Simulation summary

[r2SCAN+rVV10] (112)-oriented CaPb4Se5 surface in I4/m: surface energy = 0.47 J/m²
[r²SCAN] (01-12)-oriented C4Cr3Tc2 surface in R3m, non-spin-polarized: surface energy = 3.25 J/m²
[r2SCAN+rVV10] (100)-oriented BeSb2Si surface in I-42d: surface energy = 0.95 J/m²
[r²SCAN] (10-14)-oriented GeScTeZr surface in R3m: surface energy = 0.71 J/m²
[r²SCAN] MgBeBN in P-3m1, (01-12) surface: surface energy = 1.45 J/m²
[r²SCAN] (10-10)-oriented H6IrY surface in R-3m: surface energy = 0.43 J/m²
[r2SCAN+rVV10] InAl4Sb5 in I-4, (210) surface: surface energy = 0.72 J/m²
[r²SCAN] (001)-oriented AsCuGaGeP3Si surface in P1 (remark: may be polar): surface energy = 1.04 J/m²
[r²SCAN] NaCdBS3 in Cc, (11-1) surface: surface energy = 0.44 J/m²
[r2SCAN+U] (10-10)-oriented AmCuO2 surface in P63/mmc: surface energy = 0.68 J/m²
[r²SCAN] (010)-oriented AgCu2PSe4 surface in Pmn21: surface energy = 0.17 J/m²
[r²SCAN] (102)-oriented GeLi2P4Zn3 surface in I-42m: surface energy = 0.69 J/m²
[r²SCAN] (01-1)-oriented Ba2S6Sc2Sn surface in P-1: surface energy = 0.43 J/m²
[r²SCAN] (01-12)-oriented MgN4Ta3 surface in P-3m1: surface energy = 1.78 J/m²
[r2SCAN+rVV10] WMoTe4 in P-6m2, (11-28) surface (remark: perhaps lowered by a distortion): surface energy = 0.79 J/m²
[r2SCAN+rVV10] (001)-oriented Al2MgSc surface in P42/mmc: surface energy = 1.41 J/m²
[r2SCAN+rVV10] Pb2SeS in R-3m, (21-34) surface: surface energy = 0.43 J/m²
[r2SCAN+rVV10] (11-20)-oriented Bi5Nd3Sc surface in P63/mcm: surface energy = 0.81 J/m²
[r²SCAN] (011)-oriented FO7V3 surface in Pmmn: surface energy = 0.12 J/m²
[r2SCAN+rVV10] (201)-oriented Cs2PbTe4 surface in Pnma: surface energy = 0.26 J/m²
[r²SCAN] (211)-oriented B2Ta2V surface in P4/mbm: surface energy = 3.64 J/m²
[r²SCAN] Pd3Pt2In3 in Cmmm, (100) surface: surface energy = 1.13 J/m²
[r2SCAN+rVV10] Ca3Y3Bi2Te4 in P-3m1, (01-13) surface: surface energy = 0.66 J/m²
[r2SCAN+rVV10] NaLiCa4Sb2O2 in Pmm2, (102) surface (remark: may be polar): surface energy = 0.86 J/m²
[r²SCAN] Mg7SiN6 in Ibam, (112) surface: surface energy = 1.54 J/m²
[r²SCAN] (001)-oriented Cu2LiSn surface in Pmmn: surface energy = 0.75 J/m²
[r²SCAN] (311)-oriented AuCs surface in Fm-3m: surface energy = 0.20 J/m²
[r2SCAN+rVV10] (302)-oriented CdSSe surface in P213: surface energy = 0.57 J/m²
[r²SCAN] (110)-oriented Bi2Cs4Mg surface in Pbca: surface energy = 0.23 J/m²
[GGA-PBEsol] (331)-oriented Nb2WZr surface in Fm-3m: surface energy = 2.41 J/m²
[r²SCAN] In2TeO6 in P42/mnm, (110) surface: surface energy = 1.26 J/m²
[r²SCAN] (100)-oriented BeP2Sn surface in I-42d: surface energy = 0.99 J/m²